Computed values

formula  symmetry  case  functional  initial modulus of elasticity [GPa]
rhombohedral LiTaO₃ (lithium metatantalate)  No. 161  LiNbO₃ prototype, [101̄1̄] tensile loading, all other stresses zero  r²SCAN  254